First-principles data

crystal, space group, case, theory, remark, substitution energy E_sub [eV]
Hf8C3N4, C2/m, "zirconium substitutional on hafnium (ZrHf) (next to 1 C and 4 N), 1 in 16", rMS-RPBEl, doubtful: it includes the strain energy of another functional's geometry, -0.04
Y3SbO7, Cmcm, "bismuth substitutional on antimony (BiSb), 1 in 4", r²SCAN+rVV10, -, 2.90
beta-HfMo2O8, C2/c, "vanadium substitutional on molybdenum, 1 in 8", DFT-PBEsol, -, 1.18
HfNb5C3N3, P3m1, "zirconium substitutional on hafnium (ZrHf), 1 in 4", DFT-r2SCAN, -, 0.16
CdZnO2, P2, "aluminum substitutional on zinc (AlZn) (site 2 of 2), 1 in 6", revTPSS, doubtful: it includes the strain energy of another functional's geometry, -4.05
Sr5Al6, P-6m2, "lanthanum substitutional on strontium (LaSr) (14-fold site), 1 in 20", DFT-HSE06, doubtful: it includes the strain energy of another functional's geometry, -0.81
MgSc4PdCu2, R-3m, "In substituting for Pd, 1 in 4", DFT-HSE06, doubtful: it includes the strain energy of another functional's geometry, 1.25
α-SrSiO3, C2/c, "yttrium substitutional on strontium (YSr) (site 1 of 2), 1 in 6", DFT-PBEsol, -, 1.63
La2Cu2O5, Pbam, "Zr substituting for Cu, 1 in 8", SevenNet-0 (machine-learned potential), -, -5.92
1T-SiTe2, -, "titanium substitutional on silicon (TiSi), 1 in 9", r²SCAN+rVV10, -, -2.15
KYSiS4, P21, "Hf substituting for Y, 1 in 4", DFT (LDA), doubtful: it includes the strain energy of another functional's geometry, 2.54
Hf6PtSe2, P31m, "S substituting for Se, 1 in 12", DFT-HSE06, doubtful: it includes the strain energy of another functional's geometry, -0.10
Ba2Ag3GaAl4, C222, "strontium substitutional on barium (SrBa), 1 in 6", BEEF-vdW, doubtful: it includes the strain energy of another functional's geometry, -0.06
Cu3Sn, P63/mmc, "yttrium substitutional on tin (YSn), 1 in 6", PET-OMat-S (machine-learned potential), -, -0.44
AgAlSe2, P-4m2, "lead substitutional on silver (PbAg), 1 in 8", DFT (LDA), doubtful: it includes the strain energy of another functional's geometry, 1.52
In3Ga2AlSb6, P-4m2, "tin substitutional on gallium (SnGa), 1 in 4", mBEEF, doubtful: it includes the strain energy of another functional's geometry, 0.75
Nb2Pt3S8Se2, P-3m1, "bismuth substitutional on selenium (BiSe), 1 in 6", SevenNet-0 (machine-learned potential), doubtful: it includes the strain energy of another functional's geometry, -0.31
CsCaCO3F, P-62m, "germanium substitutional on carbon (GeC) (site 2 of 2), 1 in 6", DFT-PBEsol, -, 2.00
Hf2Ge, I4/mcm, "niobium substitutional on hafnium (NbHf), 1 in 16", r²SCAN+SOC, doubtful: it includes the strain energy of another functional's geometry, 0.33
Hf5Si3, P63/mcm, "rhodium substitutional on hafnium (RhHf) (15-fold site), 1 in 20", DFT-HSE06, -, 1.02
BaBi2F12, P-1, "chlorine substitutional on fluorine (ClF) (site 4 of 6), 1 in 24", SevenNet-0+D3(BJ) (machine-learned potential), -, 1.17
chalcopyrite CuInSe2, -, "hafnium substitutional on indium (HfIn), 1 in 8", DFT-PBEsol, -, -0.28
Mg2Cd4SeTe5, Pmm2, "lithium substitutional on magnesium (LiMg) (site 2 of 2), 1 in 4", DFT-HSE06, doubtful: it includes the strain energy of another functional's geometry, 1.48
La2Zn2AsSbO2, P4mm, "Al substituting for Zn, 1 in 8", optB88-vdW, doubtful: it includes the strain energy of another functional's geometry, 0.31
WPt2, Immm, "tin substitutional on platinum (SnPt), 1 in 18", DFT-r2SCAN, -, 1.98
Ga3Al5P8, Amm2, "silicon substitutional on gallium (SiGa) (site 2 of 2), 1 in 6", DFT-HSE06, doubtful, 1.70
Hf6RhSn2, P-62m, "niobium substitutional on hafnium (NbHf) (13-fold site), 1 in 18", DFT-HSE06, -, 0.42
Zr6MoAg, C2/m, "rhenium substitutional on molybdenum (ReMo), 1 in 4", DFT-PBEsol, -, -0.50
La2Sn2O7 pyrochlore, -, "germanium substitutional on oxygen (GeO) (next to 2 Sn), 1 in 28", DFT (LDA), doubtful: it includes the strain energy of another functional's geometry, 9.09
BaSrSn2Se4, P2/m, "germanium substitutional on tin (GeSn) (site 1 of 2), 1 in 8", DFT-r2SCAN, doubtful: it includes the strain energy of another functional's geometry, 0.62
Ti5ZnGa2, C2/m, "mercury substitutional on zinc (HgZn), 1 in 4", DFT-r2SCAN, -, 0.14
Ag2HgSnSe2Te2, C2, "cadmium substitutional on silver (CdAg), 1 in 8", DFT-PBEsol, -, -0.49